## Sr4Sb2O (space group I4mm)
r²SCAN results
directionally averaged hole effective mass (harmonic mean): 0.319 m_e
polycrystalline shear modulus in the Voigt-Reuss-Hill approximation: 28.31 GPa
aggregate Young's modulus Y (VRH): 69.29 GPa
elastic tensor component C11: 93.48 GPa
elastic tensor component C12: 21.13 GPa

## C5FeSe5 (space group C2/c), +2% biaxial strain in (100), no Poisson relaxation
rVV10 results
directionally averaged hole effective mass (harmonic mean): 1.117 m_e
strain energy Es: 1.401 meV/atom
mean in-plane normal stress in the tension-positive convention: 0.448 GPa

## RbInS2 (space group R-3m)
PBEsol results
directionally averaged hole effective mass (harmonic mean): 0.657 m_e

## HfTiSi4C6 (space group Cm)
r²SCAN results
directionally averaged hole effective mass (harmonic mean): 1.041 m_e
optical transition energy (median): 4.960 eV

## MgLa2GeO6 (space group R-3), -1% isotropic strain within the (0001) plane
mBJ results
remark: doubtful
directionally averaged hole effective mass (harmonic mean): 2.005 m_e

## C26H18Se2 (space group P-1), under 4 GPa pressure
r2SCAN+D3(BJ) results
remark: doubtful
directionally averaged hole effective mass (harmonic mean): 2.245 m_e

## C10H6Cl2N2S2 (space group P-1), under 2 GPa pressure
PBEsol+D3(BJ) results
directionally averaged hole effective mass (harmonic mean): 5.257 m_e

## LiZrPtGa (space group F-43m)
r²SCAN results
remark: doubtful
directionally averaged hole effective mass (harmonic mean): 0.717 m_e

## CsK2Ag3C6 (space group C2/m), with the lattice vectors of RbK2Ag3C6
r²SCAN results
directionally averaged hole effective mass (harmonic mean): 0.947 m_e

## AcLaTl2Te3Se (space group C2/m), -1% isotropic strain within the (001) plane
r²SCAN results
directionally averaged hole effective mass (harmonic mean): 0.312 m_e
strain energy Es: 1.211 meV/atom
mean in-plane normal stress in the tension-positive convention: -0.510 GPa

## BaMn2F6 (space group P-31m)
r²SCAN results
remark: doubtful
directionally averaged hole effective mass (harmonic mean): 7.225 m_e

## TiSi2C3 (space group Cmc21)
r²SCAN results
directionally averaged hole effective mass (harmonic mean): 0.832 m_e

## LiBiO2 (space group P63/mmc)
TASK results
directionally averaged hole effective mass (harmonic mean): 1.647 m_e

## Ge (space group P43212), -0.5% biaxial strain in the (001) plane
GFN1-xTB (tight binding) results
directionally averaged hole effective mass (harmonic mean): 0.202 m_e
strain energy Es: 0.498 meV/atom
mean in-plane normal stress in the tension-positive convention: -0.723 GPa
experiment: unstrained Ge (Fd-3m): hole mass = 0.3 m_e (298 K)

## RbClF (space group I4/mmm)
LDA results
remark: doubtful
directionally averaged hole effective mass (harmonic mean): 3.656 m_e

## oxammite (C2H10N2O5), +0.8% isotropic strain within the (100) plane
r2SCAN+D3(BJ) results
remark: doubtful
directionally averaged hole effective mass (harmonic mean): 4.635 m_e

## Sc3AlGaN5 (space group Imm2)
r²SCAN results
directionally averaged hole effective mass (harmonic mean): 0.437 m_e

## MgCs2SiTeSe3 (space group Cm)
PBEsol+SOC results
directionally averaged hole effective mass (harmonic mean): 0.540 m_e

## C26H18N4Ni (space group Cmc21), at 6 GPa
TM results
directionally averaged hole effective mass (harmonic mean): 1.703 m_e

## NaNCO (space group R3m)
vdW-DF-cx results
directionally averaged hole effective mass (harmonic mean): 2.447 m_e

## ZrSn2S4Se2 (space group C2/m)
r2SCAN+D3(BJ) results
remark: doubtful
directionally averaged hole effective mass (harmonic mean): 0.390 m_e

## SnGeSi6 (space group I-4), +2.4% biaxial strain in the (100) plane, other dimensions held
r²SCAN results
directionally averaged hole effective mass (harmonic mean): 0.168 m_e
strain energy Es: 14.85 meV/atom
mean in-plane normal stress in the tension-positive convention: 4.324 GPa

## Ag2SiSe2S (space group Cmc21)
r2SCAN+rVV10 results
directionally averaged hole effective mass (harmonic mean): 0.909 m_e

## Mg2Sn2PAs3 (space group Pm)
AK13 results
directionally averaged hole effective mass (harmonic mean): 0.397 m_e